Simulation summary

DFT-r2SCAN gives a neutral W antisite on the Ta site (next to 8 Ta) in Ta2W (space group P4/mmm) (24-atom cell) a mean outward shift of the defect site's first shell of neighbours of -0.030 Å and a largest shift of a host atom of 0.032 Å.
DFT-PBE gives the (100) surface of Fe2As (space group P4/nmm) (8.9 Å film) (remark: doubtful: it includes the strain energy of another functional's geometry) a surface energy of 1.3 J/m2.
DFT-PBEsol gives a neutral Al vacancy in In5Al2N7 (space group C2) (28-atom cell, from the pure elements) a formation energy of 9.5 eV.
SevenNet-l3i5+D3(BJ) (machine-learned potential) gives Ca2TiSnO6 (space group I4/m) a formation energy of -2.8 eV/atom.